COS adsorption complex on clean Rh(111), adsorbed as the whole molecule, 1.01 per square nanometre
functional: vdW-DF2
remark: the same calculation in r2SCAN+rVV10 missed its lab check; at best metastable, as a reacted form is lower in r2SCAN+rVV10
ΔE_ads (negative means binding): -0.37 eV

beta-silicon nitride, O(N)-V(Si) pair, charge -3, Cs symmetry, atom: the defect's O, with 2 Si as neighbours
functional: r2SCAN
remark: further local modes may be missing
bond angle θ(Si-O-Si): 133 degrees

the reaction CHNC(CH3)NC* → CNC(CH3)NC* + H* on Co/Si-terminated CoSi(100)
functional: r2SCAN+rVV10//rev-vdW-DF2
remark: the same calculation in rev-vdW-DF2 missed its lab check; the slab's lower magnetic state isn't used
transition-state energy relative to the adsorbed reactant: 0.78 eV

a-InGaZnO4 obtained at a quenching rate of 270 K ps⁻¹, Ga atom (bonded to 4 O at 1.84 to 1.85 Å) (the lower in coupling of 2 such), quenched, defect-free, sample ID 6
functional: HSE06 on r2SCAN geometries
remark: such values missed their lab check; a learned potential made the glass
⁷¹Ga quadrupolar coupling constant C_Q: 10.9 MHz

quartz (silicon dioxide) (P3221, #154), As(Si)-O(i) pair, lowest formation energy configuration for each q
functional: DD-r2SCAN
remark: not checked against measurements
lowest principal value of the elastic dipole tensor for q = -1, EF = E_VBM (positive = expansive): -0.3 eV
intermediate principal value of the force dipole tensor (elastic dipole, positive for dilation of the crystal) in the -1 charge state, EF at the valence band top: 8.7 eV
largest elastic dipole eigenvalue at charge -1, Fermi energy at the valence-band maximum (positive if the lattice expands): 11.5 eV

first transition state in the aqueous cleavage of the Si-C bond of Si(OSiH3)3-CH3 (a cluster model of a low-k organosilicate) by F⁻, 3 further explicit waters, etchant at 1 mol/L, associative path; at this point: Si-F forms
functional: B3LYP-D4/C-PCM
distance between the central Si and the leaving C: 1.853 Å
imaginary frequency magnitude: 112 cm^-1
silicon–fluorine separation along the forming bond: 2.223 Å
∠(incoming group···central atom–leaving group): 82 degrees

vapor-phase ligand metathesis of TiCl4 with SiH(CH3)3 giving TiHCl3 and SiCl(CH3)3
functional: transition-state theory with Eckart tunneling on r2SCAN-D4//ωB97X-D3(BJ)
remark: not checked against measurements
log₁₀ of the rate coefficient in cm³ molecule⁻¹ s⁻¹ at 100 °C in the high-pressure limit: -28.0
log₁₀ of the rate coefficient in cm³ molecule⁻¹ s⁻¹ at 200 °C in the high-pressure limit: -25.1
log₁₀ of the rate coefficient in cm³ molecule⁻¹ s⁻¹ at 300 °C in the high-pressure limit: -23.1
log₁₀ of the rate coefficient in cm³ molecule⁻¹ s⁻¹ at 400 °C in the high-pressure limit: -21.7

SiClCH3 surface species on an MoSi2(112) slab (tetragonal, Si-terminated)
functional: rev-vdW-DF2
net charge of the adsorbed species by Bader analysis: 0.06 e
ΔΦ_ads at an area of 1.24 nm² per adsorbate: 0.05 eV
highest harmonic vibrational frequency of the adsorbate: 3023 cm^-1